DFT results

| Formula | Symmetry | Functional | Result |
|---|---|---|---|
| Ca3CuGe2 | Pnma | r²SCAN | calcium 3d density of states at the Fermi energy per eV per calcium atom 0.31; copper 3d density of states at the Fermi energy per eV per copper atom 0.24; germanium 4s density of states at the Fermi energy per eV per germanium atom 0.008; germanium 4p density of states at the Fermi energy per eV per germanium atom 1.12 |
| La4Bi2SeS | Imma | r²SCAN+rVV10 | lanthanum 5d density of states at the Fermi energy per eV per lanthanum atom 0.51; lanthanum 4f density of states at the Fermi energy per eV per lanthanum atom 0.10; bismuth 6s density of states at the Fermi energy per eV per bismuth atom 0.001; bismuth 6p density of states at the Fermi energy per eV per bismuth atom 0.11; selenium 4p density of states at the Fermi energy per eV per selenium atom 0.038; sulfur 3p density of states at the Fermi energy per eV per sulfur atom 0.034 |
| stage-2 lithiated graphite (LiC12) | - | r²SCAN+rVV10 | carbon 2p density of states at the Fermi energy per eV per carbon atom 0.13 |
| intermetallic CaAu6Al4 | P-6m2, hexagonal | r²SCAN | calcium 3d density of states at the Fermi energy per eV per calcium atom 0.40; gold 5d density of states at the Fermi energy per eV per gold atom 0.088; aluminum 3p density of states at the Fermi energy per eV per aluminum atom 0.35 |
| Pd2PtCu2Au2 | C2/m | r²SCAN | palladium 4d density of states at the Fermi energy per eV per palladium atom 0.67; platinum 5d density of states at the Fermi energy per eV per platinum atom 1.00; copper 3d density of states at the Fermi energy per eV per copper atom 0.12; gold 5d density of states at the Fermi energy per eV per gold atom 0.079 |
| intermetallic Sr3Zn2Ga | P4/mmm, tetragonal | r²SCAN | strontium 4d density of states at the Fermi energy per eV per strontium atom 0.60; zinc 3d density of states at the Fermi energy per eV per zinc atom 0.004; gallium 4s density of states at the Fermi energy per eV per gallium atom 0.037; gallium 4p density of states at the Fermi energy per eV per gallium atom 0.73 |
| intermetallic Sc4Ir3Ga | P4/mmm, tetragonal | r²SCAN | scandium 3d density of states at the Fermi energy per eV per scandium atom 0.31; iridium 5d density of states at the Fermi energy per eV per iridium atom 0.37; gallium 4s density of states at the Fermi energy per eV per gallium atom 0.058; gallium 4p density of states at the Fermi energy per eV per gallium atom 0.25 |
| intermetallic V2PdGa | P4/mmm, tetragonal | r²SCAN | vanadium 3d density of states at the Fermi energy per eV per vanadium atom 0.63; palladium 4d density of states at the Fermi energy per eV per palladium atom 0.24; gallium 4s density of states at the Fermi energy per eV per gallium atom 0.018; gallium 4p density of states at the Fermi energy per eV per gallium atom 0.21 |
| intermetallic TbZn2 | Imma, orthorhombic | r²SCAN | terbium 5d density of states at the Fermi energy per eV per terbium atom 1.11; zinc 3d density of states at the Fermi energy per eV per zinc atom 0.012 |
| Hf3Ti | P63/mmc | r²SCAN | hafnium 5d density of states at the Fermi energy per eV per hafnium atom 0.52; titanium 3d density of states at the Fermi energy per eV per titanium atom 0.94 |
| ScAgAl2 | P4/mmm | r²SCAN | scandium 3d density of states at the Fermi energy per eV per scandium atom 0.80; silver 4d density of states at the Fermi energy per eV per silver atom 0.095; aluminum 3p density of states at the Fermi energy per eV per aluminum atom 0.28 |
| YScPdCu | Amm2 | r²SCAN | yttrium 4d density of states at the Fermi energy per eV per yttrium atom 0.84; scandium 3d density of states at the Fermi energy per eV per scandium atom 0.79; palladium 4d density of states at the Fermi energy per eV per palladium atom 0.085; copper 3d density of states at the Fermi energy per eV per copper atom 0.065 |
| intermetallic GdCu4Tl | F-43m, cubic | r²SCAN | gadolinium 5d density of states at the Fermi energy per eV per gadolinium atom 0.018; gadolinium 4f density of states at the Fermi energy per eV per gadolinium atom 0.001; copper 3d density of states at the Fermi energy per eV per copper atom 0.003; thallium 6s density of states at the Fermi energy per eV per thallium atom 0.00; thallium 6p density of states at the Fermi energy per eV per thallium atom 0.024 |
| Ta2Mn4Al3C3 (tantalum manganese aluminum carbide) | C2/c, monoclinic | r²SCAN | tantalum 5d density of states at the Fermi energy per eV per tantalum atom 0.50; manganese 3d density of states at the Fermi energy per eV per manganese atom 0.70; aluminum 3p density of states at the Fermi energy per eV per aluminum atom 0.11; carbon 2p density of states at the Fermi energy per eV per carbon atom 0.10 |
| Hf6RhAs2 (hafnium rhodium arsenide) | P-62m, hexagonal | r²SCAN | hafnium 5d density of states at the Fermi energy per eV per hafnium atom 0.65; rhodium 4d density of states at the Fermi energy per eV per rhodium atom 0.26; arsenic 4s density of states at the Fermi energy per eV per arsenic atom 0.008; arsenic 4p density of states at the Fermi energy per eV per arsenic atom 0.054 |
| PrMg2Cu9 | P63/mmc | r²SCAN | praseodymium 5d density of states at the Fermi energy per eV per praseodymium atom 0.98; copper 3d density of states at the Fermi energy per eV per copper atom 0.10 |